Crystal  System  Method  Remark  Site-to-site standard deviation of the formation energy in charge state +1 [eV]  Formation energy standard deviation across sites (charge -1, -1 state restricted to the hydride) [eV]
interstitial hydrogen in amorphous indium tin oxide (In:Sn = 1:1)  EF at the CBM, referenced to ½H2  HSE06  a learned potential made the glass; not checked against measurements  0.23  0.28